First-principles data

ωB97M-V//ωB97X-D3(BJ) gives gaseous CrCp(NH2) (name: amido(cyclopentadienyl)chromium) a Cr 3d share of the orbital emptied by vertical ionization of 55 %, a C 2p share of the orbital emptied by vertical ionization of 41 % and a root-mean-square radius of the orbital emptied by vertical ionization of 1.6 Å.